First-principles data

bare Pt(111) surface, surface Pt atom (bonded to 9 Pt, and to Si of the adsorbate; 0.1 Å above the adsorbate-free surface's top heavy atom) beside reacted SiH4 (split into SiH (on Pt) and 3 × H (on Pt)), coverage 0.94 per nm² by r2SCAN+rVV10 (remark: other products may be lower) -> shortest bond length Pt-Pt 2.69 Å, longest bond length Pt-Pt 2.89 Å, bond length Pt-Si (to the adsorbate) 2.27 Å